DFT results

crystal	symmetry	case	functional	calculated smallest direct gap [eV]
B2PSb	P-4m2, #115	-	GW (G0W0@PBE)	1.184
InBN2	P-4m2	-	HSE06@PBE	1.959
PbFBr	P4/nmm	-	RS-DDH	4.069
Mg3BN3	P4/mmm, #123	at 16 GPa	r2SCAN	0.743